According to PBEsol, Sn15Pt16Mg32Na (space group Fmm2, orthorhombic) has a volume of 19 Å³ per atom.
At the r²SCAN level, KTaB2O6 (space group Pmn21) shows a volume of 13 Å³ per atom.
According to PBEsol, BiGdSr (space group I4/mmm, tetragonal) has a volume of 33 Å³ per atom.
According to r²SCAN, Pd4La3 (space group R-3, rhombohedral) has a volume of 24 Å³ per atom.